DFT results

Task: estimate the DFT-r2SCAN result for trigonal CGe6Si [P3m1].
Answer: mass density 5.024 g/cm^3, mean NN distance 2.249 Å, lattice parameter a 3.804 Å, c-axis lattice parameter 12.55 Å and avg. NN distance at the C site (4 neighbors) 2.186 Å

Task: estimate the r2SCANh+SOC result for SrInAlTe4 [P4/nbm] (on the lattice of BaInAlTe4) (remark: doubtful: the step to a band edge, which was taken from another method's bands, may not hold here).
Answer: theoretical band gap Eg 1.58 eV